First-principles data

W(C2H5)Cl4* → WCl4* + C2H5* on W(110)
functional: harmonic transition-state theory on r²SCAN+rVV10//rev-vdW-DF2
remark: the same calculation in rev-vdW-DF2 missed its lab check on barriers; only an estimate, as no saddle converged
log10 of the forward rate constant in s⁻¹ (200 °C): 10.3
log10 of the forward rate constant in s⁻¹ (300 °C): 10.7
log10 of the forward rate constant in s⁻¹ (400 °C): 11.0
log10 of the backward rate constant in s⁻¹ (300 °C, per site at unit coverages): 2.9

β-Si3N4, B-C pair (BSi–CSi), charge +1, spin 1, about Cs symmetry, nucleus: Si with 4 N at 1.70 to 1.81 Å, 1.81 Å from the atom with the most spin
functional: r²SCAN on HSE06 geometries
net spin on the atom (in its Voronoi cell): 0.000 electrons

an isolated pair of neutral K and Bi atoms, lowest electronic state found, spin-unrestricted
functional: scalar-relativistic r²SCAN
net number of unpaired spins (0.7 Å apart): 4
net number of unpaired spins (0.8 Å apart): 4
net number of unpaired spins (0.9 Å apart): 2
net number of unpaired spins (1 Å apart): 0.00
net number of unpaired spins (1.1 Å apart): 0.00
net number of unpaired spins (1.2 Å apart): 0.00

aniline adsorbed on Si(100)-(2×1), with one OH and one H on each dimer, and every OH on the same side of the row, adsorbed as the whole molecule, 0.85 per square nanometre
functional: CCSD(T)-corrected RPA+rSE//r²SCAN+rVV10
remark: not checked against measurements
adsorption energy (negative if bound): -0.75 eV

α-cristobalite SiO2(101) with 4.9 single silanols per nm², surface O atom (bonded to H and Si, and to Al of the adsorbate; 0.1 Å below the adsorbate-free surface's top heavy atom) beside reacted AlCl (turned into AlClHO (with OH from the slab, on O and Si)), coverage 0.61 per nm²
functional: PBEsol ΔSCF on r²SCAN+rVV10 geometries
remark: its lab check passed, but had no case like this; other products may be lower
core-level O 1s binding energy (from the vacuum level of the adsorbate-free surface, calibrated to one measured line): 539.92 eV
core-level O 1s binding-energy shift (relative to the substrate's own line): 1.98 eV

clean Ru(0001), reaction Ru(C6H6)(chd) → Ru(chd)* + C6H6* (Ru(C6H6)(chd) = (benzene)(1,3-cyclohexadiene)ruthenium) at a full inhibitor layer of acetic acid (bound by AcOH → C2H3O2* + ½ H2; 7.6 per nm²), 1.57 nm² supercell, gas pressure 10 Pa
functional: transition-state theory on rev-vdW-DF2//r²SCAN+rVV10
remark: not checked against measurements; a structure isn't fully relaxed; a surface atom is drawn up, over an unknown barrier; from a constrained structure, not a true saddle; the final products' energy is unknown; the top may be a constrained point on the way into the layer; with estimated vibrations
log10 of the net rate per site in s⁻¹, ignoring competing reactions (150 °C): -67.6
log10 of the net rate per site in s⁻¹, ignoring competing reactions (250 °C): -54.9
log10 of the net rate per site in s⁻¹, ignoring competing reactions (350 °C): -46.2

rearranged, fluorinated (-111) surface of monoclinic ZrO2 with fluorine on it, after exchange of 3.0 oxygen atoms per square nanometer for 2 F each, reaction O(surface) + F2(g) → 2 F(surface) + 1/2 O2(g), 1.33 nm^2 surface supercell
functional: r²SCAN+rVV10
remark: not checked against measurements; a rebuilt layer, which a real surface needn't reach
mean reaction energy (from zero up to this coverage): -4.51 eV

gas-phase dissociative ionization e⁻ + SbH2(SiMe3) → SbH2 + SiMe3⁺ + 2 e⁻
functional: r²SCAN-D4//ωB97X-D3(BJ)
remark: not checked against measurements
thermochemical threshold energy at 0 K: 8.74 eV

polar orthorhombic HfO2 (space group 29) with cation-site La at 12.5% and compensating O vacancies on 3.12% of the O sublattice, coherently strained (001) film, -2% biaxial, disorder represented by one Hf28La4O62 quasirandom cell, single ferroelectric domain, 1-axis long, 3-axis parallel to the fluorite-referenced polarization
functional: PBEsol
remark: not checked against measurements; the polar phase is strongly distorted
piezoelectric constant d33,f of a clamped film (along its normal): 1.12 pm/V

Au (Fm-3m), under uniaxial tension along [111], all other stress components relaxed
functional: r2SCAN
true tensile stress (at 1% tensile strain): 0.68 GPa
true tensile stress (at 2.5% tensile strain): 1.76 GPa
true tensile stress (at 5% tensile strain): 3.51 GPa

low-density a-InGaZnO4 (ρ = 4.75 g/cm³), Ga atom (bonded to 4 O; 2.95 Å from the defect) at interstitial H (charge -1; as H on metal; nearest metals Zn at 1.7 Å, In at 2.2 Å, In at 2.2 Å, Ga at 2.9 Å and In at 3.3 Å)
functional: r2SCAN
remark: not checked against measurements; a learned potential made the glass; usually not the lowest form at this charge; includes a lasting rearrangement of the glass; without the cell's charged background, about 0.2 eV higher per unit of positive charge; with the core hole its sign may differ
initial-state Ga 1s binding-energy shift (relative to its element's mean in the defect-free film): -0.43 eV
initial-state Ga 1s binding-energy shift (relative to the same atom without the defect): -0.17 eV

the gas-phase dissociation GeCl3(NEtMe) → GeCl2(NEtMe) + Cl
functional: r²SCAN-D4//ωB97X-D3(BJ)
remark: not checked against measurements
bond dissociation energy at 0 K: 3.62 eV

monoclinic HfO2, Re incorporated on the Hf sublattice (ReHf), net magnetization 1 μB (q = -4), 0 μB (q = -5)
functional: HSE06
remark: an unsure charge correction
transition level above valence band (-4/-5): 5.11 eV
transition level below conduction band (-4/-5): 0.61 eV

amorphous Ga-Zn oxide (Ga:Zn = 1:5), hydroxyl's O at interstitial H (charge +1)
functional: HSE06 on r²SCAN geometries
remark: such values missed their lab check; a learned potential made the glass; some sites include a lasting rearrangement of the glass
size of the quadrupole coupling C_Q of ¹⁷O (mean over 8 sites): 5.88 MHz
size of the quadrupole coupling C_Q of ¹⁷O (lowest of 8 sites): 4.38 MHz
size of the quadrupole coupling C_Q of ¹⁷O (highest of 8 sites): 6.72 MHz
scatter (1σ) of the size of the quadrupole coupling C_Q of ¹⁷O (over 8 sites): 0.97 MHz

electron-induced dipolar dissociation of gaseous InFBr2 into Br⁻ and InFBr⁺
functional: PBE0-D3(BJ)//ωB97X-D3(BJ)
remark: not checked against measurements
thermochemical threshold energy at 0 K: 8.18 eV

gas-phase oxidative addition of SiH2Cl2 to RhH(CO)3 to form RhH(SiH2Cl)Cl(CO)3
functional: transition-state theory with Eckart tunneling on PW6B95-D3(BJ)//ωB97X-D3(BJ)
remark: the same calculation in ωB97M-V missed its lab check on rates; may be far slower at low pressure
log10 of the rate constant in cm³ molecule⁻¹ s⁻¹ (100 °C, high-pressure limit): -24.3
log10 of the rate constant in cm³ molecule⁻¹ s⁻¹ (200 °C, high-pressure limit): -22.4
log10 of the rate constant in cm³ molecule⁻¹ s⁻¹ (300 °C, high-pressure limit): -21.1
log10 of the rate constant in cm³ molecule⁻¹ s⁻¹ (400 °C, high-pressure limit): -20.2

alpha-Al2O3, C-C pair (CAl–CAl), charge +2, Ci symmetry, local vibrational mode: the highest of 6, shared by the defect's C and C
functional: r2SCAN
remark: its lab check passed, but had no case like this
harmonic wavenumber: 1494 cm-1
harmonic wavenumber (¹³C in place of ¹²C at both of the defect's C): 1452 cm-1

amorphous indium gallium oxide with an atomic In:Ga ratio of 1:5, O atom (neighbours Ga at 1.77 Å (which has 3 O), Ga at 1.78 Å (4 O); 2.85 Å from the defect) at an O vacancy holding two H (charge +1; as H2; the missing O was bonded to 1 In and 2 Ga; nearest metals Ga at 1.9 Å, Ga at 2.2 Å, In at 2.4 Å, Ga at 3.3 Å and Ga at 3.6 Å)
functional: r2SCAN
remark: not checked against measurements; a learned potential made the glass; this form is never the stable one in HSE06
isotropic ¹⁷O hyperfine coupling: -27.7 MHz
principal ¹⁷O hyperfine value (smallest in size): -12.8 MHz
principal ¹⁷O hyperfine value (middle in size): -13.7 MHz
principal ¹⁷O hyperfine value (largest in size): -56.5 MHz

AlHCl2 adsorbate on the Al/Ir-terminated IrAl(110) facet
functional: detailed balance with unit sticking on rev-vdW-DF2
remark: this method missed its lab check on binding energies; a bond is so stretched that an adsorbate may be little more than its pieces
log10 of the desorption rate constant in s⁻¹ (200 °C): -14.9
log10 of the desorption rate constant in s⁻¹ (300 °C): -9.4
log10 of the desorption rate constant in s⁻¹ (400 °C): -5.6

isolated sodium atom on a free-standing hexagonal BN monolayer with a quadruple vacancy, formed by removing one N atom and the three atoms bonded to it
functional: rev-vdW-DF2 on r²SCAN+rVV10 geometries
remark: the same calculation in r2SCAN+rVV10 missed its lab check
binding energy (at its deepest site, against the free atom, positive if bound): 3.48 eV
energy relative to the free atom (at the transition state for passing through): -3.42 eV
energy relative to an adatom on the pristine sheet (at its deepest site): -3.32 eV
energy relative to an adatom on the pristine sheet (at the transition state for passing through): -3.27 eV

D019 Ni3Sn, r2SCAN-relaxed structure
functional: PBEsol
mean Fermi velocity: 4.09 ×10⁵ m/s

Y-Pd-Sn compound YPdSn (Pnma), r2SCAN-relaxed structure, b < a < c
functional: PBEsol
product ρλ of resistivity and mean free path (constant mean free path, along a): 19.0 ×10⁻¹⁶ Ω m²
product ρλ of resistivity and mean free path (constant mean free path, along b): 14.4 ×10⁻¹⁶ Ω m²
product ρλ of resistivity and mean free path (constant mean free path, along c): 25.9 ×10⁻¹⁶ Ω m²
product ρλ of resistivity and mean free path (constant mean free path, from the conductivity's mean over directions): 18.7 ×10⁻¹⁶ Ω m²

gas-phase conversion of Zn(CH3)2 to Zn(HCOO)(CH3) via protonolysis by HCOOH with release of CH4
functional: ωB97X-D3(BJ)
reaction entropy at 298 K and 1 bar: -21.8 J/(mol K)
zero-point contribution to the reaction enthalpy: -1.4 kJ/mol

decomposition of surface-bound SiH2OC(CH3)(CHC(CH3)(O)) to adsorbed acetylacetonate and adsorbed SiH2 on molybdenum (111), acac: acetylacetonate
functional: r²SCAN+rVV10//rev-vdW-DF2
remark: the same calculation in rev-vdW-DF2 missed its lab check; the barrier may be too low, as DFT didn't follow the whole path
activation barrier from the adsorbed reactant: 0.45 eV

bixbyite In2O3 (Ia-3), interstitial O next to interstitial O, charge 0
functional: r2SCAN
Bader charge of O (mean over 2 atoms 1.4 Å from the defect's centre): -0.69 e
Bader charge of O (one atom 1.7 Å from the defect's centre): -0.74 e
Bader charge of O (one atom 2.1 Å from the defect's centre): -0.74 e
Bader charge of In (mean over 2 atoms 2.1 Å from the defect's centre): 1.96 e
Bader charge of O (one atom 2.5 Å from the defect's centre): -1.28 e
Bader charge of O (one atom 2.7 Å from the defect's centre): -1.28 e

binding of the C2H2N3⁻ anion to [Fe(H2O)6]²⁺ yielding [Fe(C2H2N3)(H2O)5]⁺ + H2O in water, ligand, in any protonation state: 1,2,4-triazole
functional: r²SCAN-D4/SMD//B3LYP-D4 with no outer waters
remark: the same calculation in ωB97M-V/SMD missed its lab check; the method's mean absolute error on like measurements is 8.8 log units
log10 of the binding constant at 25 °C: 9.1

Rh-Sn compound RhSn2 (Cmce), r2SCAN-relaxed structure, b < c < a
functional: r2SCAN
ballistic conductance per area (across the (001) plane): 0.421 ×10¹⁵ S/m²
ballistic conductance per area (across the (100) plane): 0.162 ×10¹⁵ S/m²
ballistic conductance per area (across the (010) plane): 0.417 ×10¹⁵ S/m²
ballistic conductance per area (across the (110) plane): 0.381 ×10¹⁵ S/m²
ballistic conductance per area (across the (101) plane): 0.384 ×10¹⁵ S/m²
ballistic conductance per area (across the (011) plane): 0.392 ×10¹⁵ S/m²

amorphous mixed oxide of indium, gallium and zinc in the atomic proportions 4:2:3, O atom (bonded to 1 In, 1 Ga and 1 Zn; 3.87 Å from the defect) at an O vacancy holding one H (charge +1; as H on metal; the missing O was bonded to 2 In and 2 Zn; nearest metals Zn at 1.8 Å, Zn at 1.9 Å, In at 2.0 Å, In at 2.6 Å and In at 3.7 Å)
functional: HSE06 on r²SCAN geometries
remark: such values missed their lab check; a learned potential made the glass; the sign means little, as η is near 1
quadrupole coupling C_Q of ¹⁷O: -4.40 MHz

outward H diffusion at Cu(110), H areal density 1.8 × 10¹⁴ cm⁻², depth 2.15–4.3 Å → 0–2.15 Å, lowest-energy subsurface site in each range, w/o tunneling
functional: BEEF-vdW + harmonic transition-state theory on rescaled rev-vdW-DF2 geometries and vibrations
log10 of the rate constant in s⁻¹ (200 °C): 9.2
log10 of the rate constant in s⁻¹ (300 °C): 9.8
log10 of the rate constant in s⁻¹ (400 °C): 10.3

[Ti(NO3)(OH)(H2O)4]²⁺(aq), pentagonal bipyramidal, singlet, ligand bound by 2 O; ligand, in any protonation state: nitrate
functional: ωB97M-V/SMD//B3LYP-D4 with no outer waters
intrinsic atomic orbital charge on Ti: 1.53 e
intrinsic atomic orbital charge on the NO3 ligand: -0.45 e
mean intrinsic atomic orbital charge per water ligand: 0.25 e
intrinsic atomic orbital charge on the hydroxide ligand: -0.08 e
intrinsic atomic orbital charge on the most positive H: 0.458 e

Si-terminated fluorite NiSi2(111)/N/Si-terminated fluorite NiSi2(111) junction with 8 N atoms/nm², from the lower lead upward, close-packed rows aligned, the leads mutually twinned
functional: r²SCAN + Landauer transport
remark: this method missed its lab check on sharp joins of pure metals; an idealized interface; a lower structure may exist
specific resistance: 6.71 fΩ m²
mean electron reflection probability: 79.3 %
Landauer conductance per area: 0.1182 ×10¹⁵ S/m²

cubic SrTiO3 (Pm-3m), P on Ti's site
functional: r2SCAN
Bader charge of the P atom (defect charge +1): 3.63 e